| Formula | Space group | Case | Theory | Remark | Highest phonon wavenumber at q = 0 (without LO–TO splitting) [cm-1] |
|---|---|---|---|---|---|
| HgMn₃STe₃ | No. 38 | with the lattice vectors of HgZn₃STe₃ | DFT-PBEsol | without LO-TO splitting | 326 |